Compound	System	Theory	Remark	Electronic energy of the entrance-channel complex relative to the separated-reactant asymptote [kJ mol⁻¹]	E_elec rel. to isolated reactants (TS1, Si-O formation/H transfer) [kJ mol⁻¹]	Eel(INT1, adduct) − Eel(separated reactants) [kJ mol⁻¹]	Electronic energy of the silicon–hydrogen bond cleavage transition state (TS2) referenced to the infinitely separated reactants [kJ mol⁻¹]	ΔE_elec of INT2 (bond broken, new group on the center) vs. separated reactants [kJ mol⁻¹]	ΔE(TS3, H transfer) relative to isolated reactants [kJ mol⁻¹]
aqueous cleavage of the Si-H bond of Si(NH2)3-H (a cluster model of hydrogen-rich nitride or polysilazane) by OH⁻	microsolvated by 3 extra waters, 1 mol/L etchant, associative route	ωB97M-V/SMD//B3LYP-D4	this method missed its lab check	-34.2	-5.2	-53.6	-13.1	-42.4	-32.9